First-principles data

Q: What does DFT (r2SCAN) give for Zr2Ti2Fe2As3 (Amm2)?
A: The average nearest-neighbor distance around Zr (CN = 11) is 2.886 Å.